DFT results

Mn-Al-In compound Mn2AlIn3 (space group Fmmm) by PBEsol+DMFT => largest persistent d-electron local moment in the paramagnet 2.730 Bohr magnetons, maximum short-time (τ = 0) d-shell moment 3.102 Bohr magnetons
CdAg2SiSSe3 (space group Cm) by r²SCAN => lowest zone-centre optic mode frequency (negative when imaginary) 29.58 cm^-1